rev-vdW-DF2 with HSE06 band edges predicts that the O interstitial in GeSi3 in P-4m2, No. 115 (atomically ordered alloy, each species in equilibrium with its pure elemental phase) (remark: a lower state may be missing; not checked against measurements) has a formation energy with the Fermi level at midgap of -2.72 eV and a favored charge state for the Fermi level at the gap center of 0.00 e.

rev-vdW-DF2 with HSE06 band edges gives Be replacing Al in GaAl7N8 in Cm, No. 8 (ordered alloy, Wyckoff position 4b coordinated by 4 N atoms at 1.89 Å on average, using elemental reservoirs) (remark: not checked against measurements) a formation energy with the Fermi level at midgap of 1.55 eV and a favored charge state for the Fermi level at the gap center of -1 e.

rev-vdW-DF2 with HSE06 band edges gives C replacing S in zinc-blende CdS (chemical potentials referenced to the elemental phases) (remark: not checked against measurements) a formation energy with the Fermi level at midgap of 6.32 eV and a favored charge state for the Fermi level at the gap center of 0.00 e.

HSE06 gives Sr replacing Ge in α-GeTe in R3m, No. 160 (chemical potentials referenced to the elemental phases) (remark: not checked against measurements) a formation energy with the Fermi level at midgap of -2.88 eV, a favored charge state for the Fermi level at the gap center of 0.00 e and an energy of formation for net charge 0 with the electron chemical potential at the VBM of -2.88 eV.